First-principles data

Crystal	Space group	Method	Near-Fermi-level density of states (DOS, window half-width ≈ 0.4 eV) [states/eV per atom]
orthorhombic Li$_{2}$NaO$_{9}$	Imm2	BLYP	0.310